CoPtSi in F-43m, (110) surface, 9.6 Å film; DFT-PBEsol; workfunction 4.98 eV
Mo9WGe4Si2 in P1; DFT-PBEsol; density of states N(E) averaged over approximately EF ± 0.4 eV 0.643 states/eV per atom
Ba4C4BrCl in C2; DFT-r2SCAN (remark: doubtful: the average over energy may be far from the value at the Fermi level itself, and can even change the other way); density of states N(E) averaged over approximately EF ± 0.4 eV 0.364 states/eV per atom
ScYB4 in P6/mmm, hafnium incorporated on the yttrium sublattice, 1 out of 9; PET-OMat-S (machine-learned potential); energy of substitution -1.11 eV
bcc chromium metal, substitutional antimony atom, 1 out of 32; HISS; density of states N(E) averaged over approximately EF ± 0.4 eV 0.346 states/eV per atom
Sn2Si3C2Ge3 in C2; r2SCAN+rVV10; calculated width of the largest electronic gap close to EF 0.237 eV; calculated E_gap (HOMO-LUMO) 0.237 eV
Sr4P2ClBr in P2/m, neutral phosphorus vacancy defect (site 2 of 2), 32-atom supercell; DD-RSH-CAM (remark: doubtful); net magnetic moment of the simulation cell (spin only) 0.500 μ_B; highest spin magnetic moment among all atomic sites 0.016 μ_B
melilite-type MgBa2Ge2O7, chlorine incorporated on the oxygen sublattice (next to 1 Ge), 1 out of 14; TASK; net magnetic moment of the simulation cell (spin only) 1 μ_B; highest spin magnetic moment among all atomic sites 0.343 μ_B
hexagonal caesium tetrafluoroaluminate in P-62m, tin incorporated on the aluminum sublattice, 1 out of 6; DFT (LDA) (remark: doubtful: it includes the strain energy of another functional's geometry); energy of substitution 6.65 eV
ZrY2CaAs4 in P2/m, lanthanum incorporated on the calcium sublattice, 1 out of 4; DFT-HSE06; density of states N(E) averaged over approximately EF ± 0.4 eV 0.118 states/eV per atom
GaMg2Rh3 in P4/mmm; DFT-r2SCAN; density of states N(E) averaged over approximately EF ± 0.4 eV 0.397 states/eV per atom
Al6GaP3As4 in C2/m, magnesium incorporated on the aluminum sublattice (next to 5 As and 1 P), 1 out of 18; DFT-PBEsol; density of states N(E) averaged over approximately EF ± 0.4 eV 0.384 states/eV per atom
AlGa3As3Sb in R3m; DFT-r2SCAN (remark: doubtful: the gap is so narrow that the bands may be inverted); electron effective mass m* 0.05 mₑ
Al2Ca3P4 in C2/c, selenium incorporated on the phosphorus sublattice (6-fold site), 1 out of 16; DFT-PBEsol; energy of substitution 0.07 eV
CaSrNI in P63mc; DFT-HSE06; calculated width of the largest electronic gap close to EF 3.084 eV; calculated E_gap (HOMO-LUMO) 3.084 eV
Ni2Si (dinickel silicide) in Pmmn, (010)-oriented surface, 9.4 Å thin film; r2SCAN+rVV10; density of states N(E) averaged over approximately EF ± 0.2 eV 0.609 states/eV per atom